First-principles data

compound, space group, system, theory, remark, result
"Nd-substituted SrHfO3 perovskite (2 Nd replacing Sr, 1 Sr vacancy, 8-f.u. cell)", -, "lowest arrangement found, stress-free, space group Pm, pseudocubic axes a ≤ b ≤ c, single domain at 0 K and fixed strain", LDA, the same calculation in r2SCAN+rVV10 missed its lab check, mean static permittivity 24.1; static permittivity along a 26.3; static permittivity along b 23.7; static permittivity along c 22.4
Al3Ru2, I4/mmm, "La in solid solution, rich limits set by the pure elements or spontaneous vacancies, ignoring other compounds", RPBE on r2SCAN geometries, the same calculation in r2SCAN missed its lab check, "equilibrium activation energy of diffusion by Ru vacancies, from its most stable site (Ru-rich) 6.71 eV; equilibrium activation energy of diffusion by Al vacancies, from its most stable site (Ru-rich) 2.70 eV; equilibrium activation energy of diffusion by Ru vacancies, from its most stable site (Al-rich) 2.79 eV; equilibrium activation energy of diffusion by Al vacancies, from its most stable site (Al-rich) 4.39 eV"
cuprite (cuprous oxide), -, "vacancy–H defect pair (V_Cu–H_i), charge 0, C3v symmetry, local vibrational mode: the highest of 5, mainly a stretch of O-H", RPBE at r2SCAN's lattice, may depend on the cell's size and k-points, harmonic wavenumber 1500 cm-1
"hydroxylated m-ZrO2(-111) (2.3 terminal OH, 2.3 bridging OH and 2.3 H2O nm⁻²)", -, "reaction O-H* + MoO2Cl2 → O-MoO2Cl* + HCl (first ligand exchange), 1.33 nm² cell", rev-vdW-DF2//r2SCAN+rVV10, r2SCAN+rVV10 missed its lab check on barriers; other bonds change too; the saddle covers only part of the step; the saddle may be that of another motion, "activation barrier (from the adsorbed state) 0.67 eV; transition-state energy (relative to the separated reactants) -1.20 eV; reverse barrier (from an intermediate) 0.76 eV; overall barrier (largest rise from any state to a later one, desorption included) 0.87 eV"
α-cristobalite SiO2(101) surface with 4.9 single silanol groups per nm², -, "Sb atom (in C2H6OSSb; bonded to O and S, and to O of the surface) of the adsorbed product of the step O-Sb(OEt)2* + H2S → O-Sb(OEt)(SH)* + EtOH (earlier: Sb(OEt)3 binds at O-H and loses OEt as EtOH), coverage 0.61 per nm²", PBEsol ΔSCF on r2SCAN+rVV10 geometries, "not checked against measurements; the product may have lower forms; less sure, as electrons probably drifted into a level that the hole pulls down", core-level Sb 3d5/2 binding-energy shift (relative to Sb bonded to 3 O in gaseous Sb(OEt)3) 0.30 eV
wurtzite GaN, P63mc, "O on N's site next to interstitial H, net spin 0 μB at charge +2 and 1 μB at charge +1, in a metastable form at charge +2", HSE06 + one-dimensional multiphonon theory, "one charge is never the lowest (negative U); the pair isn't bound at some charges; from an extrapolated curve; near or past the s-wave limit, so it only shows fast capture; such values missed their lab check badly, and real capture can be far faster", direct multiphonon capture cross-section at 300 K (electron capture at charge +2) 2.2e-13 cm²; direct multiphonon capture cross-section at 450 K (electron capture at charge +2) 3.5e-13 cm²; direct multiphonon capture coefficient at 300 K (electron capture at charge +2) 5.7e-06 cm³/s; activation energy of the capture cross-section near 300 K (electron capture at charge +2) 0.04 eV
*H2O2 → *OOH + *H over Co(0001), -, -, optB88-vdW//rev-vdW-DF2, "the same calculation in rev-vdW-DF2 missed its lab check; only an estimate, as no saddle converged; a reactant or product has no intact minimum; further bonds break past the saddle", activation barrier from the adsorbed reactant 0.76 eV; energy of the transition state relative to the gas-phase reactant 0.16 eV
Ru(0001) with no preadsorbed species, -, "band of the C-H stretch of CH3 bonded to N (the lower in wavenumber of 2 such; 2 modes per cell) at the reacting site before the step NMe2* → MeN=CH2* + H* (earlier: NMe2 is adsorbed alone), 1.0 nm² cell", PBEsol, not checked against measurements, "infrared intensity (per cell, field normal to the surface) 17 km/mol"
Nb substituting for Mo in amorphous MoN, -, mean over sites, RPBE on r2SCAN geometries, not checked against measurements; a learned potential made the glass, substitution energy (against bulk Nb and bulk Mo) -1.06 eV
Si(NH2)F2-NHSiH3 cluster (model of silicon nitride) at the second transition state of aqueous Si-N cleavage by H3PO4 with H3O⁺, -, "3 further explicit waters, etchant at 1 mol/L, its parts already together, associative path; at this point: H transfer", ωB97M-V/SMD//B3LYP-D4, -, Si-N Wiberg bond order (bond to the leaving group) 0.68; intrinsic atomic orbital charge on the central Si 1.94 e; intrinsic atomic orbital charge on the leaving N -1.08 e
monoclinic HfO2, P21/c, "Cr on Hf's site, charge -1, 3 unpaired electrons, no free-carrier scattering, 1e20 defects/cm³", r2SCAN + T-matrix and Boltzmann transport, this method missed its lab check on dopants that give free carriers; leaves out scattering by the defect's spin or reorientation; the host's anharmonic force constants fit less well than usual, mean phonon-defect scattering rate from the mass change alone (1.5 THz) 0.53 ns⁻¹; mean phonon-defect scattering rate from the mass change alone (2 THz) 1.7 ns⁻¹; mean phonon-defect scattering rate from the mass change alone (3 THz) 10 ns⁻¹; mean phonon-defect scattering rate from the mass change alone (4 THz) 34 ns⁻¹; mean phonon-defect scattering rate from the mass change alone (6 THz) 48 ns⁻¹; mean phonon-defect scattering rate from the mass change alone (8 THz) 29 ns⁻¹
amorphous InGaZnO4 with 6.9 OH per nm², -, "surface O atom (bonded to Ga and In, and to Al of the adsorbate; 1.2 Å below the adsorbate-free surface's top heavy atom) beside the adsorbed product of the step O-AlEt2* + H2O → O-AlEt(OH)* + C2H6 (earlier: AlEt3 monomer binds at O-H and loses Et as C2H6), coverage 0.86 per nm²", r2SCAN on r2SCAN+rVV10 geometries, "one small patch, and a learned potential made the glass; the surface is metastable, as it has a lower form; the product may have lower forms", "Bader charge of O (ground state) -1.40 e; Bader charge of O (with the core hole, counting its charge) -0.83 e"
polar orthorhombic (Pca21) Hf0.25Zr0.75O2 with Al on 12.5% of the cation sites and compensating vacancies on 3.12% of the O sites, -, "stress-free, one quasi-random Zr21Hf7Al4O62 cell", LDA, not checked against measurements; a more distorted form of the stress-free polar phase is lower, calculated band gap (counting any defect levels) 3.67 eV
O vacancy near the interface of SiO2 on relaxed Si0.25Ge0.75(001), -, "1.4 Å into the amorphous SiO2 from interface 1, total charge 0, reaction: Si-Si + H2 → Si-H + H-Si", HSE06, one path at one site in one model; the products have a lower arrangement; not checked against measurements, energy of the final state relative to the neutral site alone and H2 in the gas 0.88 eV
the reaction BH3* + Br* → BH2* + HBr* on W(110), -, -, RPBE//rev-vdW-DF2, not checked against measurements, reaction energy (each species adsorbed separately) 2.08 eV
"H_i defect in amorphous In-Ge oxide, cation ratio In:Ge = 5:1", -, 155-atom sample no. 1, HSE06 + transition-state theory with r2SCAN prefactors, "a learned potential made the glass; the activation energy is too high, to judge by measurements on In-Ga-Zn oxides", "activation energy of the defect's diffusivity (charge +1, 100 to 400 °C) 0.77 eV; log10 of the diffusivity's Arrhenius prefactor in cm²/s (charge +1, 100 to 400 °C) -2.2"
the gas-phase dissociation W(O)Et4 → WEt4 + O, -, -, PBE0-D3(BJ)//ωB97X-D3(BJ), not checked against measurements, bond dissociation energy at 0 K 6.24 eV
the reaction Cu(hfac)(cod)* → Cu(cyclo[CH2CH2CHCHCH2CHCHCH])(hfac)* + H* on Al-terminated θ-CuAl2(001) precovered with 1.6 CH3CH(CH2)CH3 per nm², -, "1.83 nm² cell, cod: 1,5-cyclooctadiene, hfac: hexafluoroacetylacetonate", harmonic transition-state theory on RPBE//rev-vdW-DF2, "the layer has a lower arrangement that the search missed; may be too fast, as any rise to the separated fragments isn't counted", "log10 of the reaction probability per collision from the gas (300 °C, if the layer doesn't block it) -13.7"
bare (111)-oriented gold surface, -, "ordered monolayer of the sulfonic acid C4H10O3S (R-SO3H → RSO3* + ½ H2, R = butyl), 3.43 molecules per nm², 1 per cell", BEEF-vdW on rev-vdW-DF2 geometries, not checked against measurements; without the herringbone reconstruction, "reaction energy per molecule (from the uncoated surface and the gas, negative if favourable) 0.04 eV; work function of the uncoated surface 5.35 eV"
ditantalum nitride (Ta2N), P-3m1, "suspended 1.15 nm diameter [2-1-10]-oriented nanowire, 24 atoms per repeat, as Ta16N8, 300 K, current along the wire", PBEsol on rescaled r2SCAN geometries, not checked against measurements, ballistic conductance 5.32 G₀; ballistic conductance per cross-sectional area 0.398 ×10¹⁵ S/m²; ratio to the bulk's ballistic conductance per area 0.576; ratio to the bulk's conductivity (at the same constant relaxation time) 0.224; share of the ballistic conductance in the majority spin channel 61 %
"GaN with dual cation substitution by Zn (8.33%) and Hf (8.33%) in the layered-hexagonal (h-BN-type) phase, layers held planar", -, "clamped to the wurtzite phase's (0001) plane at -2% biaxial strain, one quasi-random Ga40Zn4Hf4N48 cell", LDA, not checked against measurements, lattice constant a 3.129 Å; lattice constant c 5.224 Å
"F-covered monoclinic HfO2(-111), 18.3 F atoms/nm²", -, "reaction Hf* + 4 F* + NMe3(g) → Hf vacancy + HfF4(NMe3)(g) at a top Hf atom (originally bonded to 6 F; already out on the surface, 6.3 Å from its lattice site), in a rebuilt form of the surface, 1.31 nm² cell", r2SCAN+rVV10, "not checked against measurements; the surface has many rebuilt forms, and lower ones may exist; the surface is metastable, as it has a lower form", overall reaction energy per atom removed 1.29 eV
Zn segregated at the Σ5 (310)[001] symmetric tilt grain boundary in fcc Ir, -, one solute atom per 0.94 nm², RPBE, the same calculation in r2SCAN missed its lab check, segregation energy from a substitutional site in bulk Ir (negative if bound) (most stable site) -0.38 eV
adsorbate-free GaAs(110), -, "reaction Be (adatom) + Ga (top layer) → Be (top layer) + Ga (adatom) (incorporation of an adatom), 1.35 nm² cell", r2SCAN+rVV10, not checked against measurements, incorporation energy (negative if favourable) -1.12 eV
gaseous NMe3, -, name: trimethylamine, G0W0@ωB97X-D3(BJ)//ωB97X-D3(BJ), -, "binding energy of occupied level 7 (counted from the highest, with levels of like energy grouped) 19.8 eV"
gas-phase dissociative ionization e⁻ + Pt(vtms)(CO)2 → Pt(CO)2⁺ + SiMe3(vinyl) + 2 e⁻, -, vtms: vinyltrimethylsilane, PBE0-D3(BJ)//ωB97X-D3(BJ), not checked against measurements, thermochemical threshold energy at 0 K 10.40 eV
(110) superlattice composed of the perovskites SrTiO3 and SrHfO3, -, "3 and 1 cation planes in turn, stress-free, space group P21, pseudocubic axes a ≤ b, single domain at 0 K and fixed strain", r2SCAN+rVV10 with PBEsol's Born charges and ε∞, "this method missed its lab check; the cell is polar, so this may be a frozen ferroelectric's response; omits the quantum motion that keeps real SrTiO3 non-polar", permittivity between fields of ±1 MV/cm (normal to the layers) 78.0; polarization induced by 1 MV/cm (normal to the layers) 6.82 μC/cm²; energy density stored at 1 MV/cm (normal to the layers) 3.43 J/cm³
B diffusing along a symmetric Σ5 (310)[001] tilt boundary in BCC molybdenum, -, -, r2SCAN, this method missed its lab check, segregation energy from its most stable site in bulk Mo (negative if bound) -3.37 eV
amorphous indium zinc oxide with an atomic In:Zn ratio of 1:3, -, "O atom (bonded to 1 In and 3 Zn; 3.60 Å from the defect) at an O vacancy with one H 3.5 Å away (charge -1; as H on metal; the missing O was bonded to 1 In and 3 Zn; the metals nearest to the vacant site are Zn at 1.5 Å, Zn at 2.0 Å, Zn at 2.1 Å, In at 2.1 Å and In at 3.5 Å)", r2SCAN, "not checked against measurements; a learned potential made the glass; it may ionize in a larger cell; metals trap two of the electrons, and in HSE06 such forms are almost never as stable as charge +1; without the cell's charged background, about 0.2 eV higher per unit of positive charge; with the core hole its sign may differ", initial-state O 1s binding-energy shift (relative to its element's mean in the defect-free film) 0.14 eV; initial-state O 1s binding-energy shift (relative to the same atom without the defect) 0.04 eV
β-Si3N4(0001) slab terminated by 6.0 NH2 and 6.0 NH per square nanometer of surface, -, "surface N atom (bonded to H and Si, and to B of the adsorbate; donating an H bond to N; level with the adsorbate-free surface's top heavy atom) beside the adsorbed product of the step N-BCl2* + N2H4 → N-BCl(NHNH2)* + HCl (earlier: BCl3 binds at N-H and loses Cl as HCl), coverage 0.67 per nm²", r2SCAN on r2SCAN+rVV10 geometries, the product may have lower forms, "Bader charge of N (ground state) -2.00 e; Bader charge of N (with the core hole, counting its charge) -1.58 e"
a-In–Ga–Zn–O with cation ratio In:Ga:Zn = 2:3:1, -, "Ga atom (bonded to 5 O; 3.55 Å from the defect) at an O vacancy holding one H (charge -1; as H on metal; the missing O was bonded to 2 In and 2 Ga; nearest metals In at 1.6 Å, In at 2.1 Å, Ga at 2.2 Å, Ga at 2.3 Å and Zn at 3.4 Å)", HSE06 on r2SCAN geometries, "such values missed their lab check; a learned potential made the glass; metals trap two of the electrons, and in HSE06 such forms are almost never as stable as charge +1", quadrupole coupling C_Q of ⁷¹Ga -20.0 MHz
clean wurtzite ZnO(10-10), -, "surface O atom (bonded to 4 Zn; level with the adsorbate-free surface's top heavy atom) beside reacted ClF3 (split into ClF2 (on O and Zn) and F (on Zn)), coverage 0.75 per nm²", r2SCAN ΔSCF on r2SCAN+rVV10 geometries, "its lab check passed, but had no case like this; other products may be lower", "core-level O 1s binding energy (from the vacuum level of the adsorbate-free surface, calibrated to one measured line) 535.01 eV; core-level O 1s binding-energy shift (relative to the substrate's own line) -0.46 eV; initial-state part of the O 1s shift (relative to the substrate's own line) -0.54 eV; final-state (screening) part of the O 1s shift (relative to the substrate's own line) 0.08 eV"